According to DFT-HSE06, wolframite-type NiMoO4 in P2/c (-1.2% uniaxial strain along [100]) (remark: not the ground state) has a volume of 10.5 Å³ per atom. At the PBEsol+SOC level, orthorhombic LaYSn2 in Amm2 (remark: doubtful: it includes the strain energy of another functional's geometry) shows a formation energy of -0.81 eV per atom. At the OFR2 level, Nb3Ru in Pm-3n shows a formation energy of -0.22 eV per atom. According to DFT-HSE06, trigonal ScInAl2O6 in P-3m1 has a volume of 10.6 Å³ per atom.